Calculated properties

Formula; Symmetry; Case; Functional; Result
rhombohedral Al₁₀ZnO₁₆; R3m; (0001) facet; r2SCAN; surface formation energy 1.2 J/m^2
trigonal tantalum heminitride (Ta₂N); P3̄m1; (011̄2) facet; r2SCAN; electron work function 4.1 eV
Si2BP; I-42d; -; a fit to the RPA's screening (on r2SCAN's bands); inverse screening radius 1.31 Å⁻¹
orthorhombic ScS₂; Immm; -; r2SCAN; net magnetic moment μ 0.0 μ_B/atom
Ge3P4; P-43m; -; r2SCAN; κL along the highest-κ direction at 300 K (r2SCAN, BTE) 24.62 W/m·K
tetragonal In₃Hg₂Ag₃Te₈; P4̄; -; HSE06; theoretical minimum direct band gap 0.69 eV
kesterite copper zinc tin sulphide; -; -; r2SCAN+rVV10; "shear modulus G 32 GPa; modulus of elasticity 84 GPa"
α-anhydrous magnesium sulfate; -; -; r2SCAN+rVV10; net magnetic moment μ 0.0 μ_B/atom
tetragonal TiCu₂Ag₂S₄; I4̄2m; -; r2SCAN+rVV10; "ρ 4.76 g/cc; energy above the convex hull of competing phases 66 meV per atom; cohesive energy of the solid 4.13 eV/atom"
monoclinic In₂MgSr; P2₁/m; no spin; r2SCAN+rVV10; "ρ 5.06 g/cc; cohesive energy of the solid 2.67 eV/atom; DOS at the Fermi level 0.376 per eV per atom"
orthorhombic InZn₃CuS₅; C222₁; -; r2SCAN; theoretical minimum direct band gap 1.33 eV
tetragonal gadolinium copper oxide (Gd₂CuO₄); I4/mmm; -; r2SCAN; "max. atomic moment 6.85 μ_B; saturation magnetization 0.00 T; energy advantage of parallel spin alignment over the best alternative arrangement -27 meV per magnetic atom"
monoclinic Ga₃CuAs₂Te₂; C2; temperature: 600, bands: hse06, carriers: electrons, doping: 19; r2SCAN's bands fitted to HSE06's (with spin-orbit coupling); bandgap of the input band structure (HSE06 with SOC) 0.84 eV
chalcopyrite MgSiP2; I-42d; -; r2SCAN; "BTE-calculated LTC along the a axis at 300 K using r2SCAN 26.66 W/m·K; component of the lattice thermal conductivity tensor along b at 300 K (DFT-r2SCAN, BTE) 26.66 W/m·K; lattice contribution to the c-axis thermal conductivity at 300 K from Boltzmann transport theory at the r2SCAN level 26.06 W/m·K; phonon MFP at 50% of cumulative κL at 300 K from the Boltzmann transport equation with r2SCAN 202.3 nm; average lattice thermal conductivity κL at 300 K without isotope scattering (Boltzmann transport equation, r2SCAN) 27.07 W/m·K; relative weight of four-phonon processes in the scattering of heat-conducting phonons at 300 K (r2SCAN Boltzmann transport) 6.3 %"
YCu2ScTe4; P3m1; -; r2SCAN+rVV10; "shear modulus G 26 GPa; modulus of elasticity 69 GPa"
monoclinic Sc₄GeTe₃; P2/c; -; r2SCAN; "logarithmic average phonon frequency ω_log in r2SCAN 16.9 meV; twice the first moment of the Eliashberg function α²F(ω) in r2SCAN 89 meV²"
Y2Zr3Si4; P41212; (110) surface; r2SCAN; electron work function 3.8 eV
AcAs; Fm-3m; -; r2SCAN; "ρ 7.50 g/cc; energy above the convex hull of competing phases -452 meV per atom; cohesive energy of the solid 4.98 eV/atom"
rhombohedral Au₄MgSc₃; R3̄m; -; r2SCAN+rVV10, harmonic; "minimum optical phonon frequency at q = 0 (r2SCAN, imaginary given as negative) 46 cm^-1; highest zone-centre mode frequency from r²SCAN, neglecting LO–TO splitting 244 cm^-1; r2SCAN frequency of the softest cell-doubling mode (imaginary shown as negative) 30 cm^-1; largest-magnitude imaginary frequency in the r2SCAN phonon spectrum (shown as negative, 0 if none) 0 cm^-1; upper limit of the r2SCAN phonon spectrum 267 cm^-1; average phonon frequency ⟨ω⟩ calculated with r2SCAN 131 cm^-1"
orthorhombic Au₇K₃; Cmmm; -; r2SCAN, harmonic; "minimum optical phonon frequency at q = 0 (r2SCAN, imaginary given as negative) 34 cm^-1; highest zone-centre mode frequency from r²SCAN, neglecting LO–TO splitting 199 cm^-1; r2SCAN frequency of the softest cell-doubling mode (imaginary shown as negative) 8 cm^-1; largest-magnitude imaginary frequency in the r2SCAN phonon spectrum (shown as negative, 0 if none) 0 cm^-1; upper limit of the r2SCAN phonon spectrum 213 cm^-1; average phonon frequency ⟨ω⟩ calculated with r2SCAN 88 cm^-1"
orthorhombic InScTe₃; Cmc2₁; -; r2SCAN; compression modulus 19 GPa
tetragonal BiNi₂Sr₅; I4/mcm; -; the Boltzmann equation for a metal (r2SCAN, scaled by Ziman's formula, with PBEsol's spin-orbit correction); phonon-limited resistivity at 77 K from the Ziman formula (r2SCAN, including any spin-orbit correction) 41.06 micro-ohm cm
orthorhombic CdLuRbTe₃; Cmcm; -; r2SCAN+rVV10; net magnetic moment μ 0.0 μ_B/atom
orthorhombic IrCs₂OCl₅; Cmcm; -; r2SCAN; "ρ 4.17 g/cc; cohesive energy of the solid 3.40 eV/atom"